Computed values

With RPBE, we obtain for one adsorbed V atom on the bare (110) surface of RuAl (remark: the same calculation in r2SCAN+rVV10 missed its lab check on metal adatoms; functionals disagree on its spin) a ΔE_ads from the free atom (negative = exothermic) of -4.496 eV.
With r²SCAN+rVV10, we obtain for initially bare Nb(110), after adsorbing 3.3 Br per nm² (0.92 nm² cell) an average Bader charge, before surface modification, on surface Nb atoms that receive 1 added Br of -0.10 e, a q_Nb from Bader analysis, averaged over surface Nb with 1 bonded added Br, after modification of 0.10 e, a mean Nb–Nb back-bond length before modification, for back bonds that stay intact, surface Nb bonded to 1 of the added Br of 2.827 Å and a dbb(Nb–Nb), mean over intact back bonds, after modification, surface Nb bonded to 1 added Br of 2.843 Å.
Calculations on the ligand transfer F* + HCOOH → HCOO* + HF, which hands HCOO to a top Zr atom (originally bonded to 6 F) on β-ZrF4 (-111) surface (1.80 nm² cell) with HSE06-D3(BJ)//r²SCAN+rVV10 (remark: not checked against measurements) yield an adsorption energy before reaction (negative if bound) of -1.14 eV, a reaction energy before product desorption, relative to the separated reactants of 0.35 eV and a ΔE_rxn (separated reactants → separated products, lowest-energy surface configuration found) of 0.13 eV.
With harmonic transition-state theory on optB88-vdW//rev-vdW-DF2, we obtain for the reaction Ni(tmeda)Cl2* → NiCl2* + tmeda* on Ni/Si-terminated NiSi(111) precovered with 2.6 N(CH3)2 per nm² (1.54 nm² cell, tmeda: tetramethylethylenediamine) (remark: the same calculation in rev-vdW-DF2 missed its lab check on clean surfaces' barriers; an adsorbed state may be short-lived; the path may rise further; only an estimate, as no saddle converged; may be too fast, as any rise to the separated fragments isn't counted) a log10 k_fwd (s⁻¹) at 200 °C of 11.1, a log10 k_fwd (s⁻¹) at 300 °C of 11.3 and a log10 k_fwd (s⁻¹) at 400 °C of 11.4.
Calculations on Sn on S's site in 2H-MoS2 (P63/mmc) with DD-RSH-CAM yield a (-/0) charge transition level below the CBM of 0.74 eV and a (2-/-) charge transition level below the CBM of 0.37 eV.
Calculations on Nb substituting for Hf complexed with an O vacancy in monoclinic HfO2 (charge 0, spin 1/2, on the O site with 4 Hf at a mean 2.20 Å, about C1 symmetry, nucleus: Hf with 7 O at 2.04 to 2.26 Å, 3.32 Å from the atom with the most spin) with r²SCAN on HSE06 geometries (remark: hardly checked against measurements for such a metal; the isotropic part lacks core polarization) yield a ¹⁷⁷Hf Fermi contact hyperfine interaction of 6.78 MHz and a ¹⁷⁷Hf anisotropic hyperfine parameter b (A∥ = a + 2b) of 0.25 MHz.
With HSE06 ΔSCF, we obtain for a Si atom (bonded to 1 Si at 2.37 Å and 2 Ge at 2.40 to 2.57 Å; 1.9 Å from the defect's centre; 3.5 Å into the Si0.5Ge0.5 from the interface) at a Ge vacancy (charge -1; spin moment 1 μB; 2.1 Å into the Si0.5Ge0.5 from the interface) in a stack of fully strained Si0.5Ge0.5 on Si(001) (remark: atoms' shifts narrowly missed their lab check; one small model of the interface; the mean of any spin-split line; the frozen core made Si's shifts 12% too large in test molecules) a ΔEB(Si 2p) relative to the same atom in the defect-free system of -0.05 eV.
With HSE06 on r²SCAN geometries, we obtain for an O atom (bonded to 1 In, 1 Ga and 1 Zn; 2.58 Å from the defect) at interstitial H (charge -1; as H on metal; nearest metals Ga at 1.6 Å, Zn at 2.7 Å, Ga at 3.1 Å, Ga at 3.2 Å and Zn at 3.3 Å) in amorphous In-Ga-Zn-O (In:Ga:Zn = 1:4:1) (remark: such values missed their lab check; a learned potential made the glass; usually not the lowest form at this charge) a ¹⁷O quadrupole coupling constant (C_Q) of 6.11 MHz.
Calculations on Ga substituting for Al complexed with Ge substituting for Al in wurtzite AlN (charge 0, spin 1/2, about Cs symmetry, nucleus: Ge with 4 N at 1.96 to 1.99 Å, part of the defect and with the most spin) with PBEsol on HSE06 geometries (remark: this charge is never the stable one) yield a ⁷³Ge quadrupolar coupling constant of 7.69 MHz and a spin density integrated over the atom's Voronoi cell of 0.232 electrons.
With HSE06 ΔSCF, we obtain for an O atom (bonded to 2 Si at 1.66 to 1.67 Å with an angle of 164°; 2.7 Å from the defect's centre; 2.8 Å into the amorphous SiO2 from the Si0.75Ge0.25/SiO2 interface at the channel's lower face) at interstitial H (charge +1; 2.8 Å into the amorphous SiO2 from the SiO2/HfO2 interface nearest the channel's lower face) in a stack of HfO2/SiO2 on Si0.75Ge0.25(001) pseudomorphically strained to Si (remark: atoms' shifts narrowly missed their lab check; one small model of the interface; the alloy is an ordered stand-in) a shift in the oxygen 1s binding energy from its average in the interior of the amorphous SiO2 on the channel's upper face in the structure without the defect of 0.95 eV.
Calculations on a parallel bilayer of Sb2Te3 in AbCaB BcAbC stacking (sites lettered from the bottom, anions in capitals) with LDA (remark: not checked against measurements) yield an energy relative to AbCaB CaBcA stacking of 198.67 meV per unit cell and a distance from the top atomic plane of the lower layer to the bottom atomic plane of the upper layer of 3.688 Å.
Calculations on an additional F atom in a-Ru70Ta30 (in one cell, at the highest saddle of the easiest endless path, with nearby atoms Ru 2.10, Ru 2.19, Ru 2.40, Ta 2.45, Ta 2.46, Ru 2.54 Å away) with r2SCAN (remark: a learned potential made the glass) yield a Bader charge on F of -0.78 e, an estimated partial volume per F atom of 10.3 Å³ and a maximum host-atom displacement d_max (found for ruthenium) of 0.87 Å.
Calculations on Au at a substitutional site complexed with a vanadium interstitial defect in diamond cubic Si (charge +1, spin 1/2, about C2v symmetry, nucleus: Si with 3 Si at 2.33 to 2.36 Å and 1 Au at 2.40 Å, 4.65 Å from the atom with the most spin, mean of 2 alike) with HSE06 (remark: the ground state is unsure; may be spin-contaminated; rough, as it's sensitive to the k-mesh; the isotropic part lacks core polarization) yield an eigenvalue of A(²⁹Si) closest to zero of 63.9 MHz, a ²⁹Si principal hyperfine coupling constant (intermediate in magnitude) of 66.2 MHz and a silicon-29 hyperfine interaction along the principal axis of strongest coupling of 132 MHz.
With HSE06 ΔSCF, we obtain for a Si atom (bonded to 3 O at 1.61 to 1.66 Å and 1 Si at 2.27 Å; 2.6 Å from the defect's centre; 1.6 Å into the amorphous SiO2 from the interface) at an O vacancy (charge 0; 0.6 Å into the amorphous SiO2 from the interface) in a stack of orthorhombic-phase (100) Hf0.5Zr0.5O2 on top of a-SiO2 (remark: atoms' shifts narrowly missed their lab check; one small model of the interface; the alloy is an ordered stand-in; includes a wider rearrangement of the stack; the frozen core made Si's shifts 12% too large in test molecules) a ΔEB(Si 2p) relative to the same atom in the defect-free system of -1.04 eV.
Calculations on a free-standing (101) film of 8 cation layers cut from polar orthorhombic (Pca21) ZrO2 (polar axis c, with 1 HCl taken up on each face per 37 Å² cell, faces named by its polarization as cut) with LDA on r²SCAN+rVV10 geometries (remark: not checked against measurements; the film left that phase as it relaxed, and what it became depends on the search; sensitive to the arrangement of H) yield a vacuum level difference between the polar faces (positive minus negative) of 0.07 eV.
With LAK on r²SCAN geometries, we obtain for diamond (Fd-3m) with Ge on 1.56% of the C sites (2.8×10²¹ cm⁻³) (periodic array of neutral dopants, at the undoped r2SCAN lattice, no spin-orbit coupling) (remark: not checked against measurements) a number of mobile carriers per dopant in the bands of the host of 0.00.
With r2SCAN, we obtain for an unsupported nanowire of diameter 0.79 nm with its axis along [0001], made of hexagonal Ti (No. 194) (13 atoms per repeat, 300 K, current along the wire, by projection on atomic spheres) (remark: partly reconstructed from the ideal cut; a lower magnetic state may have been missed; magnetic here, unlike the bulk, perhaps spuriously) a fraction of the ballistic conductance carried by undercoordinated atoms of 93.0 %.
Calculations on the etch step CH3Cl(g) → CH3 (on 3 Co) + Cl (on 3 Co) (CH3Cl breaking its C-Cl bond) on bare Co(0001) (0.84 nm² cell) with r²SCAN+rVV10 (remark: not checked against measurements; a higher saddle may lie on the way; the saddle covers only a later part of the step; the saddle may be that of another motion) yield an energy barrier from the start of the reaction path of 0.29 eV and an apparent activation barrier relative to the separated reactants of -2.24 eV.
Calculations on a surface Zn atom (bonded to 3 O, and to Cl of the adsorbate; 1.3 Å below the adsorbate-free surface's top heavy atom) beside the adsorbed product of the step O-H* + GaCl3 → O-GaCl2* + HCl on hydroxylated wurtzite ZnO(0001), with 5.6 bridging OH per nm² (coverage 0.92 per nm²) with r²SCAN+rVV10 (remark: the slab has an unscreened polarization field; the product may have lower forms) yield a minimum bond distance r_min(Zn–O) of 1.94 Å, a maximum Zn–O bond length of 1.99 Å and a r(Zn_surf–Cl_ads) of 2.47 Å.
Calculations on a Zn atom (bonded to 4 O; 2.46 Å from the defect) at an O vacancy holding two H (charge +2; as one H on metal and a hydroxyl; the missing O was bonded to 1 Ga and 3 Zn; nearest metals Ga at 1.8 Å, Zn at 1.9 Å, Zn at 2.5 Å, Ga at 3.2 Å and Zn at 3.2 Å) in amorphous GaZnO_x (Ga/Zn = 1/5) with r2SCAN (remark: such values missed their lab check; a learned potential made the glass) yield a ⁶⁷Zn NQCC (C_Q) of -27.5 MHz and a quadrupolar asymmetry of 0.57.
With r²SCAN ΔSCF on r²SCAN+rVV10 geometries, we obtain for an N atom (bonded to N, and to Ta of the surface) of intact adsorbed N2 on bare cubic TaN(100), distorted (coverage 0.65 per nm²) (remark: not checked against measurements; the thin slab distorts; the surface is metastable, as it has a lower form; the slab is probably too thin, so it may be 0.4 eV off) a N 1s XPS BE shift (ref. N bonded to N in N2 gas, adsorbate-free surface WF added) of -8.63 eV, a nitrogen 1s binding energy shift excluding final-state relaxation (measured from N bonded to one neighbouring N in N2 vapour, aligned to the vacuum level by adding the adsorbate-free work function) of -1.92 eV and a N 1s binding-energy shift due to final-state effects (relative to N bonded to N in N2 gas, with the adsorbate-free surface's work function added) of -6.71 eV.
With r²SCAN+rVV10, we obtain for an isolated slab with 6 metal-atom layers built from bulk P21/c HfO2 in the (-111) orientation (bare, doped with 1 Nb for Hf and 1 N for O per 44 Å² cell, dopants in the outermost cation layer) (remark: not checked against measurements) a dopant-induced mean bond-vector change of cation layer 1 (layers counted from the face near the dopants) of 0.08 Å, a dopant-induced mean bond-vector change of cation layer 2 (layers counted from the face near the dopants) of 0.04 Å, a dopant-induced mean bond-vector change of cation layer 3 (layers counted from the face near the dopants) of 0.01 Å, a dopant-induced mean bond-vector change of cation layer 4 (layers counted from the face near the dopants) of 0.01 Å, a dopant-induced mean bond-vector change of cation layer 5 (layers counted from the face near the dopants) of 0.00 Å and a dopant-induced mean bond-vector change of cation layer 6 (layers counted from the face near the dopants) of 0.00 Å.
Calculations on the gas-phase protolysis Ni(CH2CHCH2)Cp + HN(CH3)2 → Ni(N(CH3)2)Cp + CH3CHCH2 with ωB97X-D3(BJ) yield an entropy change from separated reactants to the triplet-path TS at 298 K and 1 bar of -143.4 J/(mol K) and a ZPE term in the triplet-channel enthalpy barrier referenced to infinitely separated reactants of -15.1 kJ/mol.
Calculations on an In atom (bonded to 6 O at 2.09 to 2.23 Å) in amorphous form of In2O3 (defect-free, quenched sample 5) with LAK on r²SCAN geometries (remark: such values missed their lab check, which had only other elements; a learned potential made the glass) yield a ¹¹⁵In quadrupolar coupling constant C_Q of -137 MHz.
With PBEsol on r²SCAN geometries, we obtain for tungsten impurity atoms dissolved in hexagonal HfB2 (No. 191) (rich limits set by the pure elements or spontaneous vacancies, ignoring other compounds) (remark: the same calculation in r2SCAN missed its lab check; may not be converged with the cell's size; this route is in doubt) a Hf-rich equilibrium activation enthalpy of diffusion via V_Hf, with its most stable site as the zero of energy of 11.75 eV and an equilibrium Ea for Hf-vacancy-assisted diffusion from the ground-state site, B-rich of 8.52 eV.
Calculations on Co on Ge's site in diamond-cubic Ge (Fd-3m) (at the measured lattice, charge -1, spin 1, about C3v symmetry, nucleus: Ge with 4 Ge at 2.44 to 2.45 Å, 6.18 Å from the atom with the most spin, mean of 6 alike) with HSE06 (remark: sensitive to the k-mesh; the isotropic part lacks core polarization) yield an isotropic ⁷³Ge hyperfine constant of -4.22 MHz and a ⁷³Ge axial hyperfine parameter b (defined by A∥ = a + 2b) of -0.20 MHz.
With HSE06, we obtain for Ru on Ga's site in wurtzite GaN (P63mc) (charge +2, spin 1/2, about Cs symmetry, nucleus: N with 1 Ru at 1.88 Å and 3 Ga at 2.02 to 2.07 Å, 1.88 Å from the atom with the most spin) a nitrogen-14 hyperfine interaction tensor eigenvalue closest to zero of -3.09 MHz, a ¹⁴N A-tensor eigenvalue of intermediate magnitude of -4.38 MHz, an A(¹⁴N) principal value (largest in magnitude) of 8.82 MHz and a core contribution to A_iso(¹⁴N) of -2.94 MHz.
Calculations on Na diffusion by exchange with a vacancy in hexagonal AlTi2C (No. 194) (on Al's site, paired with a vacancy of Al) with r2SCAN (remark: a structure wasn't relaxed in its final electronic state) yield a μ(Na) at the transition state of 0.13 Bohr magnetons, a saddle-point relaxation volume of 9.7 Å³, a closest Na-Ti contact in the saddle-point configuration of 2.89 Å and a closest Na-Al contact in the saddle-point configuration of 3.11 Å.
With ωB97M-V/SMD//B3LYP-D4 with 12 explicit outer waters, we obtain for [Ba(C4H5O6)(H2O)8]+ in aqueous media (tricapped trigonal prismatic, singlet, ligand bound by 1 carboxyl O, protonated at alcohol O ×2 and carboxyl O; ligand, in any protonation state: L-tartrate) a total IAO charge on the outer water molecules of 0.22 e.
Calculations on the reaction HCl(g) → Cl* + H* (dissociative adsorption) at two atoms of one trimer (bare As and bare As) on clean InAs(111)B-(2×2) surface (1.92 nm² cell) with transition-state theory on HSE06-D3(BJ)//r²SCAN+rVV10 (remark: r2SCAN+rVV10 missed its lab check on barriers; a lower path may exist) yield a log₁₀ of the rate of crossing the barrier from the gas, per free site, in s⁻¹, at p = 1 Torr and T = 400 °C of -4.4, a log₁₀ of the rate of crossing the barrier from the gas, per free site, in s⁻¹, at p = 1 Torr and T = 550 °C of -3.0, a log₁₀ of the rate of crossing the barrier from the gas, per free site, in s⁻¹, at p = 1 Torr and T = 700 °C of -2.0, a base-10 logarithm of the rate constant (s⁻¹) at 400 °C, with the adsorbed state as the initial state of 2.2, a base-10 logarithm of the rate constant (s⁻¹) at 550 °C, with the adsorbed state as the initial state of 4.1 and a base-10 logarithm of the rate constant (s⁻¹) at 700 °C, with the adsorbed state as the initial state of 5.3.
With HSE06 on r²SCAN geometries, we obtain for an O atom (bonded to 3 Ga; 2.66 Å from the defect) at an O vacancy holding two H (charge 0; as two H on metals; the missing O was bonded to 2 Ga and 1 Zn; nearest metals Ga at 1.7 Å, Ga at 1.9 Å, Zn at 2.0 Å, Ga at 3.0 Å and Ga at 3.2 Å) in amorphous Ga-Zn oxide (Ga:Zn = 5:1) (remark: such values missed their lab check; a learned potential made the glass) a ¹⁷O quadrupole coupling constant (C_Q) of 6.18 MHz.
Calculations on a Si atom (bonded to 2 O at 1.64 to 1.69 Å, 1 C at 1.86 Å and 1 Si at 2.48 Å; 1.5 Å from the defect's centre; 0.6 Å into the amorphous SiO2 from the interface) at an O vacancy (charge 0; 1.7 Å into the amorphous SiO2 from the interface) in a stack of SiO2/4H-SiC(11-20) with HSE06 (remark: one small model of the interface) yield an IAO-derived net atomic charge q(Si) in the ground state of 1.16 e.